Cd7S2Se2Te3 (R3m, #160); PET-OMat-S (machine-learned potential) (remark: without LO-TO splitting); highest Γ-point phonon frequency 257 cm^-1
AgPd5Si (P4/mmm, #123); DFT-PBEsol; stiffness matrix element C33 239.8 GPa; stiffness matrix element C44 57.56 GPa; Voigt-Reuss-Hill Poisson ratio ν_VRH 0.359; aggregate compressional wave velocity VP 4.898 km/s; transverse wave speed cT in a polycrystalline solid 2.300 km/s; θD from the mean sound velocity 312.2 K
Al2InScO6 (P-3m1, #164), at 12 GPa; rMS-RPBEl; average volume per atom 10 A^3/atom
NaGeCl3 (R3c, #161), +2.25% biaxial strain in the (0001) plane; r²SCAN+D3(BJ)-ATM (remark: without LO-TO splitting); highest Γ-point phonon frequency 302 cm^-1